First-principles data

Formula  Symmetry  System  Method  Remark  Result
BaCuScTe₃  Cmcm  (130)-oriented surface, against: TiO2  band alignment (HSE06, as a correction to r2SCAN+rVV10)  about 0.9 eV less on a face of like energy  HSE06 conduction band offset at the most stable surface relative to rutile TiO₂ 1.68 eV
Ti₁₂Mo₄N₁₅  I4/mmm  -  DFT (r2SCAN)  -  bulk elastic modulus 308 GPa
CaSc₇In₈Te₁₆  P-1  -  r2SCAN+rVV10  -  elastic shear modulus 25 GPa; Young's modulus (Y) 61 GPa
Sn₃GeS₈  P2/m  -  r2SCAN+rVV10  -  bulk elastic modulus 37 GPa
Zr4Si5Se3  P4mm  -  DFT (r2SCAN)  -  formation energy per atom -0.96 eV/atom
BaMg₂Ga₂N₄  P4/m  -  r2SCAN+rVV10  -  formation energy per atom -0.86 eV/atom
La₃Lu₃MoSb₂  P-62m  (10-10)-oriented surface  DFT (r2SCAN)  -  specific surface energy 0.88 J/m2
Ag₃₇Bi₂  P-3  -  DFT (r2SCAN)  -  bulk elastic modulus 97 GPa
Cr₇Se₁₂  C2/m  -  DFT (r2SCAN)  -  formation energy per atom -0.74 eV/atom
V₂W₂MoO₁₄  P1  (001)-oriented surface  band alignment in G0W0 (on r2SCAN's bands)  -  G₀W₀ ionisation potential (IP) 9.77 eV; G0W0 electron affinity of the most stable surface 6.69 eV
VMoAl₃Si  Pc  -  DFT (PBEsol)  -  formation energy per atom -0.30 eV/atom
MoFe4Sb4  I4/m  -  DFT (r2SCAN)  -  elastic shear modulus 27 GPa; Young's modulus (Y) 71 GPa